Calculated properties

We ran HISS on Hg₄SSeTe₂ (I4̄2m, #121) and found that its theoretical E_LUMO − E_HOMO is 0.119 eV.
We ran PBE0-1/3 on FrTlCl3 (R-3) and found that its theoretical E_LUMO − E_HOMO is 3.425 eV.
When germanium on the oxygen site (site 1 of 4) in Ga₄CaO₇ (C2/c, #15) (1 in every 14 substituted) is calculated with LC-ωPBE, the theoretical E_LUMO − E_HOMO is 7.083 eV.
When antimony on the zinc site (site 3 of 3) in Zn₃HgMg₂S₆ (Cm, #8) (1 in every 9 substituted) is calculated with GW (G₀W₀@HSE06), the theoretical E_LUMO − E_HOMO is 1.549 eV.
When phosphorus on the sulfur site in SnHgCu₂S₂Se₂ (C2, #5) (1 in every 8 substituted) is calculated with r²SCAN+D3(BJ), the theoretical E_LUMO − E_HOMO is 0.000 eV.
We ran HSE on manganese on the silicon site in PtHfSi (Pnma, #62) (1 in every 8 substituted) (remark: doubtful: the moment doesn't fit the electron count, so bands are partly filled on this k-mesh) and found that its theoretical E_LUMO − E_HOMO is 0.000 eV, its cell spin magnetic moment is 3.5 Bohr magnetons and its highest spin magnetic moment among all atomic sites is 3.977 Bohr magnetons.
We ran AM05 on gallium on the tin site (site 1 of 3) in Sn₃Ge₁₃ (Cm, #8) (1 in every 6 substituted) and found that its theoretical E_LUMO − E_HOMO is 0.000 eV.
When C substituting for N (site 4 of 4) in YScN2 (Cmmm) (1 in 24) is calculated with HSE, the theoretical E_LUMO − E_HOMO is 0.000 eV.